DFT results

According to r2SCAN, In3AlN2Sb2 [No. 35] (under an applied pressure of 1 GPa) has a volume per atom of 21.9 A^3/atom.
At the GLLB-SC level, CdZnS2 [R3m] shows a computed smallest direct gap of 2.657 eV.
At the r2SCAN level, Ti3Ta3Ru4Cu2 [No. 164] (+1.2% isotropic strain within the (0001) plane) (remark: doubtful: the average over energy may be far from the value at the Fermi level itself, and can even change the other way) shows a DOS within ~0.4 eV of EF of 0.526 states/eV per atom.
At the PBE level, Sr2AlSbO6 [Fm-3m] (+2.25% uniaxial strain along [110], other dimensions held) shows an electron effective mass m* of 0.26 mₑ.
At the revPBE level, WSbCl [No. 187] shows a DOS within ~0.2 eV of EF of 0.742 states/eV per atom.
According to r2SCAN, Sr3HfTi2O9 [No. 123] (-1.2% [001] uniaxial strain) has an electron effective mass m* of 0.68 mₑ.
According to PBE+D3, silver sulfide [No. 224] has a computed bandgap energy of 1.52 eV. Experiment gives Ag2S (α, acanthite, P21/c) a band gap of 0.9 eV (300 K, direct).
According to PBEsol, PZT 50/50 [No. 99] has an isotropic aggregate VS of 2.390 km/s and a Debye temperature ΘD from the average sound velocity of 334.4 K.